DFT results

Crystal & Space group & Method & Result \\
\hline
LaCd4Ba & F-43m, No. 216 & PBEsol & lowest optical phonon at the zone centre (negative if imaginary) 67.08 cm⁻¹; electron-phonon coupling constant λ 0.535; electrons' mean free path at 300 K 4.221 nm \\
Bi2BaO6 & P-31m, No. 162 & r2SCAN & lowest optical phonon at the zone centre (negative if imaginary) 85.98 cm⁻¹; mean lattice thermal conductivity at 300 K 4.352 W/(m K); lattice thermal conductivity across the c axis at 300 K 5.112 W/(m K); lattice thermal conductivity along the c axis at 300 K 2.832 W/(m K); mean lattice thermal conductivity at 300 K with a single isotope of each element 4.359 W/(m K) \\